DFT results

Ba2CuAuO4 (space group C2/m); DFT (PBEsol); mean bond length between the Cu site and its 2 nearest neighbours: 1.820 Å
monoclinic Sn2CuO2Cl2 (space group C2/m); r2SCAN+rVV10; mean bond length between the Cu site and its 2 nearest neighbours: 1.918 Å